Calculated properties

Zr10Al3Sb3 (space group P-62m) was studied in the Boltzmann equation for a metal (on r2SCAN's electron-phonon coupling, with PBEsol's spin-orbit correction), where its electron MFP at 300 K (r²SCAN, incl. SOC correction if any) equals 4.7 nm, its r2SCAN electron-phonon resistivity at 300 K, SOC-corrected where applicable equals 63.51 μΩ cm, its r2SCAN resistivity of a square wire of width 8 nm at 300 K, including any spin-orbit correction equals 56.4 μΩ cm, its electron momentum relaxation time at 300 K (Drude model) equals 12.9 fs, its resistivity anisotropy ρ_max/ρ_min (r2SCAN, with any spin-orbit correction) equals 1.93 and its minimum over directions of the phonon-limited resistivity ρ at 300 K (r2SCAN, with SOC correction if any) equals 43.08 μΩ cm. Zr5C3N2 (space group R-3m) was studied in phonons alone in r2SCAN, at 300 K, where its electron MFP at 300 K (r²SCAN, incl. SOC correction if any) equals 10.8 nm and its r2SCAN electron-phonon resistivity at 300 K, SOC-corrected where applicable equals 13.42 μΩ cm. Within the Boltzmann equation for a metal (on r2SCAN's electron-phonon coupling, with PBEsol's spin-orbit correction), Y4ThN5 (space group I4/m) is found to have an electron MFP at 300 K (r²SCAN, incl. SOC correction if any) of 13.6 nm, a phonon contribution to the electrical resistivity at 300 K of 18.02 μΩ cm, a r2SCAN resistivity of a square wire of width 8 nm at 300 K, including any spin-orbit correction of 40.3 μΩ cm, a Drude relaxation time at 300 K (r2SCAN, with any spin-orbit correction) of 16.4 fs, a resistivity anisotropy ρ_max/ρ_min (r2SCAN, with any spin-orbit correction) of 1.03 and a minimum over directions of the phonon-limited resistivity ρ at 300 K (r2SCAN, with SOC correction if any) of 17.63 μΩ cm. HfNb2C2 (space group Immm) was studied in the Boltzmann equation for a metal (on r2SCAN's electron-phonon coupling, with PBEsol's spin-orbit correction), where its electron MFP at 300 K (r²SCAN, incl. SOC correction if any) equals 10.3 nm, its r2SCAN electron-phonon resistivity at 300 K, SOC-corrected where applicable equals 18.21 μΩ cm, its r2SCAN resistivity of a square wire of width 8 nm at 300 K, including any spin-orbit correction equals 21.2 μΩ cm, its electron momentum relaxation time at 300 K (Drude model) equals 16.4 fs, its resistivity anisotropy ρ_max/ρ_min (r2SCAN, with any spin-orbit correction) equals 4.44 and its minimum over directions of the phonon-limited resistivity ρ at 300 K (r2SCAN, with SOC correction if any) equals 12.03 μΩ cm. Within the Boltzmann equation for a metal (on r2SCAN's electron-phonon coupling, with PBEsol's spin-orbit correction), Y2IrGe (space group P21/m) is found to have an electron MFP at 300 K (r²SCAN, incl. SOC correction if any) of 3.0 nm, a r2SCAN electron-phonon resistivity at 300 K, SOC-corrected where applicable of 92.25 μΩ cm, a r2SCAN resistivity of a square wire of width 8 nm at 300 K, including any spin-orbit correction of 74.5 μΩ cm, a Drude relaxation time at 300 K (r2SCAN, with any spin-orbit correction) of 8.3 fs, a resistivity anisotropy ρ_max/ρ_min (r2SCAN, with any spin-orbit correction) of 3.17 and a minimum over directions of the phonon-limited resistivity ρ at 300 K (r2SCAN, with SOC correction if any) of 58.53 μΩ cm. Within the Boltzmann equation for a metal (on r2SCAN's electron-phonon coupling, with PBEsol's spin-orbit correction), Hf2Zr2N3 (space group C2/m) is found to have an electron MFP at 300 K (r²SCAN, incl. SOC correction if any) of 5.0 nm, a r2SCAN electron-phonon resistivity at 300 K, SOC-corrected where applicable of 33.37 μΩ cm, a r2SCAN resistivity of a square wire of width 8 nm at 300 K, including any spin-orbit correction of 38.2 μΩ cm, a Drude relaxation time at 300 K (r2SCAN, with any spin-orbit correction) of 8.9 fs, a maximum-to-minimum directional resistivity ratio of 1.62 and a lowest principal resistivity ρ_min at 300 K (phonon scattering only) of 25.68 μΩ cm. Within the Boltzmann equation for a metal (on r2SCAN's electron-phonon coupling, with PBEsol's spin-orbit correction), Sc3Sb2Se (space group Immm) is found to have an electron MFP at 300 K (r²SCAN, incl. SOC correction if any) of 8.9 nm, a r2SCAN electron-phonon resistivity at 300 K, SOC-corrected where applicable of 24.61 μΩ cm, a r2SCAN resistivity of a square wire of width 8 nm at 300 K, including any spin-orbit correction of 38.9 μΩ cm, an electron momentum relaxation time at 300 K (Drude model) of 14.5 fs, a resistivity anisotropy ρ_max/ρ_min (r2SCAN, with any spin-orbit correction) of 1.08 and a minimum over directions of the phonon-limited resistivity ρ at 300 K (r2SCAN, with SOC correction if any) of 23.60 μΩ cm. Within the Boltzmann equation for a metal (on r2SCAN's electron-phonon coupling, with PBEsol's spin-orbit correction), PtAg2 (space group P-3m1) is found to have an electron MFP at 300 K (r²SCAN, incl. SOC correction if any) of 28.9 nm, a r2SCAN electron-phonon resistivity at 300 K, SOC-corrected where applicable of 4.33 μΩ cm, a r2SCAN resistivity of a square wire of width 8 nm at 300 K, including any spin-orbit correction of 12.3 μΩ cm, an electron momentum relaxation time at 300 K (Drude model) of 25.4 fs, a resistivity anisotropy ρ_max/ρ_min (r2SCAN, with any spin-orbit correction) of 1.57 and a minimum over directions of the phonon-limited resistivity ρ at 300 K (r2SCAN, with SOC correction if any) of 3.81 μΩ cm. Within phonons alone in r2SCAN, at 300 K, YMg2In3 (space group Cmmm) is found to have an electron MFP at 300 K (r²SCAN, incl. SOC correction if any) of 11.3 nm and a phonon contribution to the electrical resistivity at 300 K of 13.59 μΩ cm. Within the Boltzmann equation for a metal (on r2SCAN's electron-phonon coupling, with PBEsol's spin-orbit correction), In5Te6 (space group C2/m) is found to have an electron MFP at 300 K (r²SCAN, incl. SOC correction if any) of 8.0 nm, a r2SCAN electron-phonon resistivity at 300 K, SOC-corrected where applicable of 38.81 μΩ cm, a r2SCAN resistivity of a square wire of width 8 nm at 300 K, including any spin-orbit correction of 68.5 μΩ cm, a Drude relaxation time at 300 K (r2SCAN, with any spin-orbit correction) of 8.5 fs, a resistivity anisotropy ρ_max/ρ_min (r2SCAN, with any spin-orbit correction) of 1.29 and a minimum over directions of the phonon-limited resistivity ρ at 300 K (r2SCAN, with SOC correction if any) of 33.62 μΩ cm. Within the Boltzmann equation for a metal (on r2SCAN's electron-phonon coupling, with PBEsol's spin-orbit correction), La2SbO (space group P4/nmm) is found to have an electron MFP at 300 K (r²SCAN, incl. SOC correction if any) of 5.2 nm, a phonon contribution to the electrical resistivity at 300 K of 46.94 μΩ cm, a r2SCAN resistivity of a square wire of width 8 nm at 300 K, including any spin-orbit correction of 44.3 μΩ cm, a Drude relaxation time at 300 K (r2SCAN, with any spin-orbit correction) of 10.1 fs, a resistivity anisotropy ρ_max/ρ_min (r2SCAN, with any spin-orbit correction) of 7.97 and a minimum over directions of the phonon-limited resistivity ρ at 300 K (r2SCAN, with SOC correction if any) of 33.25 μΩ cm. Within phonons alone in r2SCAN, at 300 K, ScZrGe4 (space group Amm2) is found to have an electron MFP at 300 K (r²SCAN, incl. SOC correction if any) of 10.0 nm and a r2SCAN electron-phonon resistivity at 300 K, SOC-corrected where applicable of 20.58 μΩ cm.